Computed values

DFT-HSE06 gives a (10-10)-oriented surface of Be3Cd2Se3Te3Zn (No. 157) (6.1 Å thin film) a calculated smallest valence-to-conduction band gap at the same k-point of 2.983 eV.
rev-vdW-DF2 gives a (001)-oriented surface of CaMgS2 (No. 63) (16.4 Å thin film) a calculated smallest valence-to-conduction band gap at the same k-point of 3.087 eV.